With r2SCAN+U, we obtain for F$_{4}$Fr$_{2}$Ni in I4/mmm a magnetic moment per atom of 0.0 μ_B/atom.